Computed values

H interstitial near the amorphous HfO₂/amorphous Al₂O₃ interface, host a-Al₂O₃, depth from interface 2: 1.4 Å, bonded neighbors: 1 O at q = +1, 2 Hf at q = -1 / HSE06 hybrid DFT (remark: one site in one model; shallow levels aren't counted; its depth differs with its charge) / stable defect charge at E_F − E_V = 0, with E_V that of a-HfO₂: 1 e / equilibrium charge state at E_F = E_C in a-HfO₂: -1 e